With DFT (LDA), we obtain for the (001) surface of CrAl2 in I41/amd (17.3 Å film) (remark: doubtful: it includes the strain energy of another functional's geometry) a γ_surf of 1.91 J m-2. Calculations on the orthorhombic FeCo6Ga5(010) surface in Cmmm (film 6.0 angstroms in thickness) with DFT-HSE06 (remark: doubtful: it includes the strain energy of another functional's geometry) yield a γ_surf of 1.10 J m-2. With DFT-HSE06, we obtain for the (100) surface of CaAuBi2 in I4/mmm (9.4 Å film) (remark: doubtful: it includes the strain energy of another functional's geometry) a γ_surf of 0.48 J m-2. Calculations on the monoclinic SrCa3Zn(010) surface in Cm (film 8.2 angstroms in thickness) with DFT-HSE06 (remark: doubtful: it includes the strain energy of another functional's geometry) yield a γ_surf of 0.52 J m-2. With r2SCAN+SOC, we obtain for the tetragonal RuRh2Pt(100) surface in I-4m2 (film 5.7 angstroms in thickness) a γ_surf of 2.66 J m-2. With rigid-ion Morse (force field), we obtain for the orthorhombic Mg3ZnO4(100) surface in Imm2 (film 3.5 angstroms in thickness) a γ_surf of 1.13 J m-2. Calculations on the monoclinic Ag2Al(001) surface in C2/c (film 4.6 angstroms in thickness) with DFT-PBEsol yield a γ_surf of 0.96 J m-2. With DFT (LDA), we obtain for the tetragonal Ti2NbCo(110) surface in P4/mmm (film 6.4 angstroms in thickness) (remark: doubtful: it includes the strain energy of another functional's geometry) a γ_surf of 2.46 J m-2. With DFT-PBEsol, we obtain for the cubic HfPtNiIn(110) surface in F-43m (film 4.5 angstroms in thickness) a γ_surf of 1.51 J m-2. With HISS, we obtain for the (110) surface of AgAuPdSn in F-43m (13.8 Å film) (remark: doubtful: it includes the strain energy of another functional's geometry) a γ_surf of 0.80 J m-2. Calculations on the (010) surface of In2Ga3PAs4 in Imm2 (10.2 Å film) with HSEsol (remark: doubtful: it includes the strain energy of another functional's geometry) yield a γ_surf of 0.73 J m-2. With optPBE-vdW, we obtain for the orthorhombic AuCu3In(001) surface in Imma (film 19.1 angstroms in thickness) (remark: doubtful: it includes the strain energy of another functional's geometry) a γ_surf of 1.12 J m-2. With DFT-HSE06, we obtain for the trigonal Co4PdNi(11-20) surface in P3m1 (film 3.8 angstroms in thickness) (remark: doubtful: it includes the strain energy of another functional's geometry) a γ_surf of 1.66 J m-2. With SG4, we obtain for the monoclinic ScGaN2(010) surface in Cm (film 5.1 angstroms in thickness) (remark: doubtful: it includes the strain energy of another functional's geometry) a γ_surf of 1.50 J m-2. With DFT-HSE06, we obtain for the tetragonal TiMn2Ga5(100) surface in I4/mmm (film 7.6 angstroms in thickness) (remark: doubtful: it includes the strain energy of another functional's geometry) a γ_surf of 1.12 J m-2. With DFT (LDA), we obtain for the trigonal Pb3Sn3S2Se4(10-10) surface in P-3m1 (film 7.3 angstroms in thickness) (remark: doubtful: it includes the strain energy of another functional's geometry) a γ_surf of 0.46 J m-2.